NaLiNi2O4 (space group P-1, #2); BEEF-vdW; magnetic moment 0.25 μB/atom
MgCd3S2Se2 (space group Pm, #6); r²SCAN; formation energy -0.97 eV/atom
Ru2C (space group Pnnm); r²SCAN (remark: without LO-TO splitting); highest zone-center phonon 608 cm-1
Y2InCu3O6 (space group C2/m); r²SCAN (remark: doubtful); hole mass (harmonic mean over directions) 2.649 m_e